Computed values

formula & system & method & remark & net areal density of Ru atoms added per cycle at 400 °C [atoms/nm²] \\
\hline
thermal ALD of Ru on Ru(0001) using RuOF4 and CH3CH2OH & doses: 10 Pa for 2 s then 100 Pa for 10 s, with 5 s purges & a mean-field microkinetic model on optB88-vdW//rev-vdW-DF2 (worse than guessing on published processes) & this model missed its lab check; no growth of Ru, with solid RuO2 favoured; that may be false, as this functional puts deposition too far uphill; not yet steady; a gap in growth may be false, as a full layer can jam in the model & 0.00 \\